Calculated properties

According to r2SCAN with semicore states, an O atom (bonded to 2 In and 2 Ga at 2.00 to 2.24 Å) in amorphous In-Ga-Zn-O (In:Ga:Zn = 2:3:1) (defect-free quenched configuration #2) (remark: such values missed their lab check; a learned potential made the glass; the sign means little, as η is near 1) has a C_Q(¹⁷O) of 2.04 MHz. At the r2SCAN level, an O atom (bonded to 3 Ga at 1.85 to 1.96 Å) in am-Ga2O3 (defect-free quenched configuration #1) (remark: such values missed their lab check; a learned potential made the glass) shows a C_Q(¹⁷O) of 5.90 MHz and a quadrupolar asymmetry of 0.09.